{"compound": "Ca2IrO4", "space_group": "Cmmm", "system": "neutral vacant oxygen site (5-fold site), 28-atom cell, μ_i = μ_i(pure element)", "method": "DFT (r2SCAN)", "formation energy [eV]": 4.69}
{"compound": "Nb2VMo", "space_group": "Fm-3m", "system": "neutral niobium on the molybdenum site, 32-atom cell, μ_i = μ_i(pure element)", "method": "r²SCAN+rVV10", "remark": "doubtful: it includes the strain energy of another functional's geometry", "formation energy [eV]": 0.40}
{"compound": "Ba2Au5As3", "space_group": "P-4m2", "system": "neutral gold on the barium site, 30-atom cell, μ_i = μ_i(pure element)", "method": "DFT (r2SCAN)", "formation energy [eV]": 3.32}
{"compound": "Hf2AlSi2", "space_group": "Immm", "system": "neutral Si vacancy, 30-atom cell, from the pure elements", "method": "TM", "remark": "doubtful: it includes the strain energy of another functional's geometry", "formation energy [eV]": 1.92}
{"compound": "MoVS3Se", "space_group": "Pmm2", "system": "neutral selenium on the sulfur site (site 3 of 3), 24-atom cell, μ_i = μ_i(pure element)", "method": "DFT-LDA", "remark": "doubtful: it includes the strain energy of another functional's geometry", "formation energy [eV]": 0.57}
{"compound": "ordered Ga0.375Al0.625As", "space_group": "Cm", "system": "neutral vacant aluminum site (site 2 of 4), 32-atom cell, μ_i = μ_i(pure element)", "method": "DFT (PBEsol)", "remark": "doubtful", "formation energy [eV]": 3.76}
{"compound": "Cu2Sb2Se5", "system": "neutral vacant selenium site (next to 2 Cu) in a sheet, 36-atom cell, μ_i = μ_i(pure element)", "method": "DFT (r2SCAN)", "formation energy [eV]": 0.42}
{"compound": "Zr3PdNi3As4", "space_group": "Pm", "system": "neutral vacant arsenic site (next to 2 Ni, 2 Pd and 3 Zr), 33-atom cell, μ_i = μ_i(pure element)", "method": "DFT (r2SCAN)", "formation energy [eV]": 3.13}
{"compound": "AgCu2SnSe4", "space_group": "I-42m", "system": "neutral vacant tin site, 32-atom cell, μ_i = μ_i(pure element)", "method": "hybrid DFT (HSE06)", "remark": "doubtful: it includes the strain energy of another functional's geometry", "formation energy [eV]": 4.59}
{"compound": "Cr2Hf2C3", "space_group": "R3m", "system": "neutral C vacancy (next to 3 Cr), 28-atom cell, from the pure elements", "method": "DFT (PBEsol)", "formation energy [eV]": 1.33}
{"compound": "ordered LaNi2Ge0.5Si1.5", "space_group": "P-4m2", "system": "neutral vacant silicon site (5-fold site), 30-atom cell, μ_i = μ_i(pure element)", "method": "DFT (r2SCAN)", "formation energy [eV]": 2.77}
{"compound": "CoAgCu4", "space_group": "P4mm", "system": "neutral vacant cobalt site, 54-atom cell, μ_i = μ_i(pure element)", "method": "DFT (r2SCAN)", "formation energy [eV]": 0.80}
{"compound": "Pt2SSe3", "system": "neutral Pt vacancy (next to 2 S and 4 Se) in a sheet, 24-atom cell, from the pure elements", "method": "DFT (PBEsol)", "formation energy [eV]": 3.53}
{"compound": "MgY2Ag5", "space_group": "I4/mmm", "system": "neutral vacant silver site (next to 8 Ag, 4 Mg and 2 Y), 32-atom cell, μ_i = μ_i(pure element)", "method": "SevenNet-l3i5 (machine-learned potential)", "formation energy [eV]": 0.81}
{"compound": "Rb2KNbO4", "space_group": "I-42m", "system": "neutral rubidium on the potassium site, 32-atom cell, μ_i = μ_i(pure element)", "method": "r²SCAN+D3(BJ)", "formation energy [eV]": 0.05}
{"compound": "Fe2RhPd", "space_group": "P4/mmm", "system": "neutral palladium on the iron site, 32-atom cell, μ_i = μ_i(pure element)", "method": "SevenNet-l3i5 (machine-learned potential)", "formation energy [eV]": 0.01}
{"compound": "ordered W0.25Mo0.75Se1.5Te0.5", "space_group": "Imm2", "system": "neutral tungsten on the selenium site (site 1 of 3), 24-atom cell, μ_i = μ_i(pure element)", "method": "rVV10", "remark": "doubtful: it relaxed to a cell whose proportions differ from the given one's by over 8%", "formation energy [eV]": 5.48}
{"compound": "TlCoCl3", "space_group": "P6_3/mmc", "system": "neutral oxygen interstitial, 30-atom cell, μ_i = μ_i(pure element)", "method": "r²SCAN+rVV10", "remark": "doubtful: it includes the strain energy of another functional's geometry", "formation energy [eV]": 0.35}
{"compound": "Hf3Ti2Pt3", "space_group": "P6_3/mcm", "system": "neutral boron interstitial, 32-atom cell, μ_i = μ_i(pure element)", "method": "DFT (r2SCAN)", "formation energy [eV]": -0.56}
{"compound": "Ta2V2CN3", "space_group": "P3m1", "system": "neutral carbon on the nitrogen site (site 1 of 3), 32-atom cell, μ_i = μ_i(pure element)", "method": "hybrid DFT (HSE06)", "remark": "doubtful: it includes the strain energy of another functional's geometry", "formation energy [eV]": 1.49}
{"compound": "Pd5CuSe8", "space_group": "I-4m2", "system": "neutral vacant palladium site (4-fold site), 28-atom cell, μ_i = μ_i(pure element)", "method": "DFT (PBEsol)", "formation energy [eV]": 0.65}
{"compound": "BiP", "space_group": "P2/m", "system": "neutral vacant phosphorus site, supercell size: 32 atoms, chemical potential limit: Bi-rich", "method": "hybrid DFT (HSE06)", "remark": "doubtful: it includes the strain energy of another functional's geometry", "formation energy [eV]": 1.59}
{"compound": "Al5P2Sb3", "space_group": "R3m", "system": "neutral P vacancy (site 2 of 2), 70-atom cell, from the pure elements", "method": "DFT-LDA", "remark": "doubtful: it includes the strain energy of another functional's geometry", "formation energy [eV]": 3.37}
{"compound": "ordered W0.75Mo0.25S0.25Se1.75", "space_group": "Pm", "system": "neutral vacant selenium site (site 6 of 7), 24-atom cell, μ_i = μ_i(pure element)", "method": "r²SCAN+rVV10", "formation energy [eV]": 3.16}